DFT results

Compound; Symmetry; Method; Depth of the opposite-spin VBM below the overall VBM [eV]; Opposite-spin conduction band edge above the CBM [eV]
VSc2CaO6; P1, triclinic; r2SCAN+U; 1.46; 0.69
RhLa3O7; Cmcm, orthorhombic; DFT (r2SCAN); 0.35; 1.33
VO2 (vanadium dioxide); P-1, triclinic; r2SCAN+U; 1.67; 0.86
Cd4LiF10; C2/m, monoclinic; DFT (r2SCAN); 0.02; 2.37